Computed values

- amorphous Si3N4 with 4.3 NH2 and 4.3 NH per nm² versus amorphous SiO2 with 4.1 OH per nm², initial uptake of tricarbonyl(trimethylenemethane)ruthenium with no inhibitor, precursor at 10 Pa: transition-state theory on r²SCAN+rVV10 (no better than guessing on published processes) (remark: this method missed its lab check on sticking probabilities; first steps on ideal surfaces, not a film's selectivity; one patch of a glass that a learned potential made; the limits are for a further step that takes 1 s or no time; the reference surface relaxed to a lower form; the slab has a lower form; this approach missed its lab check on selectivity) lower-bound log₁₀ uptake-rate ratio, Si3N4/SiO2, at 150 °C -6.2, lower-bound log₁₀ uptake-rate ratio, Si3N4/SiO2, at 250 °C -6.6, lower-bound log₁₀ uptake-rate ratio, Si3N4/SiO2, at 350 °C -5.3, upper estimate of the log10 relative uptake rate, Si3N4 versus SiO2, at 150 °C -2.2, upper estimate of the log10 relative uptake rate, Si3N4 versus SiO2, at 250 °C 0.0, upper estimate of the log10 relative uptake rate, Si3N4 versus SiO2, at 350 °C 2.2